Simulation summary

* scandium aluminum gallium oxide Sc2AlGaO6 [R3]: r²SCAN (remark: doubtful: it includes the strain energy of another functional's geometry) excess enthalpy over a mechanical mixture of R32 ScAlO3 and R32 ScGaO3 -2.253 meV atom⁻¹